Calculated properties

When SnB2O3F2 [P31m] is calculated with DFT (PBEsol), the hole mass (harmonic mean over directions) is 1.487 m_e, the shear modulus (Hill average) is 48.10 GPa, the Young's modulus (Hill average) is 115.6 GPa, the elastic constant C11 is 229.8 GPa and the elastic constant C12 is 62.32 GPa.
We ran r2SCAN+D4+SOC on C18H12As4 [P-1] (remark: doubtful: the cells may differ in a second way, such as a distortion that only some of them made, so their differences needn't come from the stated change) and found that its hole mass (harmonic mean over directions) is 0.781 m_e.
We ran rev-vdW-DF2 on ordered Mo0.75W0.25O3 [Cm] ((001)-plane biaxial strain: +1%) (remark: doubtful) and found that its hole mass (harmonic mean over directions) is 1.798 m_e.
When PbCO3 [Pmmn] (same cell size and shape as BaCO3) is calculated with LAK (remark: doubtful), the hole mass (harmonic mean over directions) is 2.847 m_e.
When Cu2SrSe2 [P-3m1] is calculated with DFT (PBEsol), the hole mass (harmonic mean over directions) is 0.182 m_e.
We ran r2SCAN meta-GGA on Li3La3Pd2PtSi3 [Imm2] (same cell size and shape as Li3Sc3Pd2PtSi3) (remark: doubtful) and found that its hole mass (harmonic mean over directions) is 0.436 m_e.
We ran DFT (PBEsol) on MgZn6S6Se [R3m] and found that its hole mass (harmonic mean over directions) is 0.417 m_e.
We ran OFR2 on Cs4TaNb3N8 [P-4] and found that its hole mass (harmonic mean over directions) is 0.624 m_e.